Computed values

TiCoCu2 (Pmmm), (110) surface, 8.7 Å film by GGA-PBE (remark: doubtful) -> magnetic moment per atom 0.04 μ_B/atom
MnCoAl2, (110) film, about 8 Å thick, with Ga for the outermost Al by GGA-PBE -> magnetic moment per atom 0.76 μ_B/atom
cubic CoSe2 (Pa-3) by GGA-PBE -> magnetic moment per atom 0.27 μ_B/atom
Mn2V2O7 (C2/m) by PBE0 -> magnetic moment per atom 0.91 μ_B/atom
(112̄0)-oriented RhCo surface (P6̄m2), 8.0 Å film by WC -> magnetic moment per atom 1.31 μ_B/atom
TiMoCN (P3m1) by r²SCAN -> magnetic moment per atom 0.24 μ_B/atom
Fe₂Co₃MnNi₂ (Pmmm) by AM05 -> magnetic moment per atom 1.73 μ_B/atom
(010)-oriented FeCoB surface (Ima2), 10.0 Å film by GGA-PBEsol -> magnetic moment per atom 1.03 μ_B/atom